Computed values

GaNi₂ [P6₃/mmc] was studied in r2SCAN, where its net magnetic moment μ equals 0.00 μB/atom. Within r2SCAN+D4, C₄H₆O₃N₂ [P2₁2₁2₁] is found to have a net magnetic moment μ of 0.00 μB/atom. Within r2SCAN, Ca2WMoO8 [I-4] is found to have a net magnetic moment μ of 0.00 μB/atom. S₄SnSr₂ [P2₁/m] was studied in r2SCAN, where its net magnetic moment μ equals 0.00 μB/atom. Within r2SCAN, chalcopyrite zinc germanium arsenide is found to have a net magnetic moment μ of 0.00 μB/atom. Within r2SCAN, Au₃In₃Nd [Pmmn] (remark: 4f moments left out) is found to have a net magnetic moment μ of 0.00 μB/atom. GeLa₃ [P4₂/n] was studied in PBEsol, where its net magnetic moment μ equals 0.00 μB/atom. CaFe2O4-type NaO₄Rh₂ was studied in r2SCAN (remark: the magnetic order is undecided), where its net magnetic moment μ equals 0.14 μB/atom.